Calculated properties

We ran DFT (r2SCAN) on Rh₃Ca₂P (No. 166) and found that its resistivity from phonons at 300 K (in the basal plane) is 36.98 μΩ cm, its resistivity from phonons at 300 K (along c) is 33.74 μΩ cm, its electron-phonon coupling constant λ is 0.573 and its electrons' mean free path at 300 K is 5.081 nm.

When CuPd3Ni4 (R-3m) is calculated with MACE-MPA-0 (machine-learned potential), the bulk modulus is 171 GPa.